Computed values

bare Mo(110) slab, bis(tert-butylimido)bis(dimethylamido)molybdenum adsorbed on a full inhibitor layer of acetylacetone (enol) (bound by Hacac → C5H7O2* + ½ H2; 3.3 per nm²), surface cell area 1.54 nm²; r2SCAN+rVV10 (remark: not checked against measurements); molecular adsorption energy (negative if bound): -0.79 eV
bare Cu(111) slab, (cyclopentadienyl)tris(dimethylamido)hafnium adsorbed on a full inhibitor layer of 1,2,4-triazole (bound by triazole → C2H2N3* + ½ H2; 5.4 per nm²), less one molecule per cell,, surface cell area 1.48 nm²; rev-vdW-DF2//r2SCAN+rVV10 (remark: not checked against measurements; the inhibitors move aside, over an unknown barrier); molecular adsorption energy (negative if bound): -1.13 eV